DFT results

CoIr2Ga4 (#166) by r²SCAN -> sizes of spin moments (with spin-orbit coupling, Co) 1.27 μB, net spin moment (with spin-orbit coupling) 1.10 μB per formula unit
TaV2Pt8 (#12) by r²SCAN -> sizes of spin moments (with spin-orbit coupling, V) 1.19 μB